We ran r2SCAN on $\mathrm{In_{Ga}}$ in gallium antimonide (GaSb) (neutral charge state) and found that its distance between In and its 4 nearest Sb neighbours is 2.79 Å and its In–Sb bond-stretching stiffness for each of the 4 Sb atoms closest to In is 5.5 eV/Å².